First-principles data

Calculations on an M-phase (P21/c) ZrO2 (101) film with 3 layers of metal ions and vacuum on both sides (bare) with HSE06 on r²SCAN+rVV10 geometries (remark: not checked against measurements; it may have no barrier to the lower form; only metastable) yield a surface energy γ (mean of both faces) of 1.79 J/m2, a relative energy with the bulk monoclinic (P21/c) phase set to zero of 1546.1 meV per cation and a magnitude of the vacuum-level step across the film of 0.01 eV.

With LDA on r²SCAN+rVV10 geometries, we obtain for a free-standing (110) film of 8 cation layers cut from polar orthorhombic (Pca21) Hf0.5Zr0.5O2 (polar axis c, Hf and Zr in alternate planes, with 1 H2O taken up on each face per 37 Å² cell) (remark: the same calculation in r2SCAN+rVV10 missed its lab check) a surface energy γ (mean of both faces, relative to the crystal and free H2O at 0 K) of 0.80 J/m2 and an integral adsorption energy per H2O, starting from the uncovered film (negative for exothermic uptake) of -2.270 eV.

Calculations on an M-phase (P21/c) HfO2 (-101) film with 8 layers of metal ions and vacuum on both sides (with 1 H2O taken up on each face per 35 Å² cell) with PBEsol on r²SCAN+rVV10 geometries (remark: the same calculation in r2SCAN+rVV10 missed its lab check) yield a surface energy γ (mean of both faces, relative to the crystal and free H2O at 0 K) of 0.68 J/m2 and an integral adsorption energy per H2O, starting from the uncovered film (negative for exothermic uptake) of -1.760 eV.

Calculations on a free-standing (11-20) film of 10 cation layers cut from wurtzite (P63mc) ZnO (with 1 H2O taken up on each face per 29 Å² cell) with PBEsol on r²SCAN+rVV10 geometries (remark: the same calculation in r2SCAN+rVV10 missed its lab check) yield a surface energy γ (mean of both faces, relative to the crystal and free H2O at 0 K) of 0.33 J/m2 and an integral adsorption energy per H2O, starting from the uncovered film (negative for exothermic uptake) of -1.306 eV.

Calculations on a freestanding rutile-type TiO2 (P42/mnm) nanosheet with (110) faces and a thickness of 4 cation layers (2×1 cell, with 5 H2O taken up on each face per 38 Å² cell) with LDA on r²SCAN+rVV10 geometries (remark: the same calculation in r2SCAN+rVV10 missed its lab check) yield a surface energy γ (mean of both faces, relative to the crystal and free H2O at 0 K) of -1.60 J/m2 and an integral adsorption energy per H2O, starting from the uncovered film (negative for exothermic uptake) of -1.132 eV.

With rev-vdW-DF2, we obtain for the (110) surface of CuAl [C2/m] (outer planes as cut: Al/Cu/Al/Al at depths of 0.0/0.4/0.8/1.3 Å, axes: 12.1 × 4.1 × 6.9 Å) (remark: not checked against measurements; the surface reconstructs far from this termination) a surface energy γ (at mid-range chemical potentials) of 1.56 J/m2, a surface energy γ (Al-poor limit) of 1.62 J/m2 and a surface energy γ (Al-rich limit) of 1.50 J/m2.

With LDA on rescaled PBEsol geometries, we obtain for the (0001) surface of Co [P63/mmc] (unreconstructed) (remark: not checked against measurements) a surface energy γ of 2.77 J/m2. Experiment gives Co (phase not stated) a mean surface energy of 2.282 J/m² (high temperature, printed temperature unit doubtful).

Calculations on a free-standing wurtzite (P6_3mc) AlN(10-10) slab with 8 cation layers (bare) with LDA on r²SCAN+rVV10 geometries (remark: not checked against measurements) yield a surface energy γ (mean of both faces) of 2.46 J/m2, an energy relative to bulk wurtzite (P63mc) of 296.3 meV per cation and a magnitude of the vacuum-level step across the film of 0.00 eV.